| Crystal | System | Method | Remark | Static sublimation energy (no vibrations) [kJ/mol] | Sublimation enthalpy at 298 K (estimated as the static energy minus 2RT) [kJ/mol] | D4 dispersion part of the static sublimation energy [kJ/mol] |
|---|---|---|---|---|---|---|
| solid Mo(C10H16Si)(CO)3 (C10H16Si has SMILES Cc1ccc([Si](C)(C)C)cc1) | molecular solid, space group: P21/c, formula units per primitive cell: 4, packing: hypothetical, from the Cr analog | PBE0-D4//rev-vdW-DF2 | the same calculation in rev-vdW-DF2 missed its lab check on differences between like compounds | 112.9 | 108.0 | 107.9 |
| solid Ru(cod)(C7H5F3) (C7H5F3 has SMILES FC(F)(F)c1ccccc1) | crystalline molecular solid of P212121 symmetry, 4 formula units per primitive unit cell | r2SCAN-D4//rev-vdW-DF2 | the same calculation in rev-vdW-DF2 missed its lab check on differences between like compounds | 99.9 | 94.9 | 64.1 |